First-principles data

Q: What does a dielectric-dependent hybrid + spin-orbit coupling give for the interface of SrZrO3 with PbZrO3, (001) orientation, at the in-plane lattice constant of NdScO3?
A: The VBO (SrZrO3 − PbZrO3) is -1.35 eV, the calculated E_g(SrZrO3) is 5.88 eV and the calculated E_g(PbZrO3) is 3.32 eV.

Q: What does HSE06 + spin-orbit coupling give for In0.625Al0.0625Ga0.3125As0.8125P0.1875/InP on InP(001)?
A: The CBO (InP − In0.625Al0.0625Ga0.3125As0.8125P0.1875) is 0.228 eV, the VBO (In0.625Al0.0625Ga0.3125As0.8125P0.1875 − InP) is 0.344 eV, the calculated E_g(In0.625Al0.0625Ga0.3125As0.8125P0.1875) is 0.813 eV and the calculated E_g(InP) is 1.38 eV.

Task: estimate the r²SCAN+rVV10 result for CoSi2(110) (Fm-3m) on top of Nb3B2(110) (P4/mbm).
Answer: ideal work of separation (W_sep) 4.59 J/m², shortest interatomic distance across the interface 2.55 Å and contact potential difference 0.331 eV

Q: What does r²SCAN+rVV10 give for Fm-3m Pd(110) on F-43m CuCl(110)?
A: The shortest interatomic distance across the interface is 2.39 Å and the interface dipole barrier is 0.0393 eV.

Task: estimate the r²SCAN+rVV10 with HSE06 band edges result for Fd-3m LaRh2(111) on R-3m LiCoO2(0001) (remark: this method failed a lab check: a barrier's change between two metals on one substrate).
Answer: n-SBH 1.15 eV and p-SBH 3.11 eV

Q: What does r²SCAN+rVV10 give for CaI2 (calcium iodide) (P-3m1, no. 164)?
A: The bulk modulus is 14 GPa.

Task: estimate the r²SCAN+rVV10 result for LaTe(100) (Fm-3m) on top of Ba2HfS4(001) (I4/mmm).
Answer: shortest interatomic distance across the interface 2.94 Å and interface dipole barrier 0.466 eV

Task: estimate the r2SCAN meta-GGA result for Hf4N3 (R-3m, no. 166).
Answer: total magnetic moment per atom 0.0 μB per atom

Task: estimate the r²SCAN+rVV10 with HSE06 band edges result for Zn3P2(001) (P42/nmc)/Cu2ZnSnS4(001) (I-4).
Answer: VBO (Zn3P2 − Cu2ZnSnS4) 0.381 eV and CBO (Zn3P2 − Cu2ZnSnS4) 0.223 eV

Q: What does r²SCAN+rVV10 give for Im-3m Na(100) on Pnnm PtO2(110)?
A: The shortest interatomic distance across the interface is 2.17 Å and the interface dipole barrier is -4.70 eV.

Q: What does r²SCAN+rVV10 give for HfIr3(100) (Pm-3m) on top of TiW(100) (Fd-3m) [bcc (100)]?
A: The ideal work of separation (W_sep) is 5.71 J/m², the shortest interatomic distance across the interface is 2.32 Å and the contact potential difference is 1.32 eV.

Q: What does r²SCAN+rVV10 with HSE06 band edges give for Ge2Sb2Te5(0001) (P-3m1)/WSe2(0001) (P63/mmc)?
A: The VBO (Ge2Sb2Te5 − WSe2) is 0.331 eV and the CBO (Ge2Sb2Te5 − WSe2) is -0.752 eV.

Task: estimate the r²SCAN+rVV10 with HSE06 band edges result for BP(110) (F-43m)/BaSe(100) (Fm-3m), coincidence cell 2.
Answer: VBO (BP − BaSe) 0.195 eV and CBO (BP − BaSe) -0.522 eV

Q: What does r²SCAN+rVV10 with HSE06 band edges give for Fm-3m LaSe(100) on Cmce LaOS(201) (remark: this method failed a lab check: a barrier's change between two metals on one substrate)?
A: The n-SBH is 0.435 eV and the p-SBH is 2.08 eV.

Q: What does r²SCAN+rVV10 give for In(101) on Mo2N(101) (anti-anatase structure)?
A: The separation work is 2.03 J/m², the work of adhesion (limited to the metal's work of cohesion) is 1.03 J/m², the wetting angle is 0 ° and the separation between the metal and substrate slabs is 1.86 Å.

Task: estimate the r²SCAN+rVV10 result for P4/mmm TiAlN2(110) [rock salt (100)] on P63mc BeO(10-10).
Answer: shortest interatomic distance across the interface 1.86 Å and interface dipole barrier -0.240 eV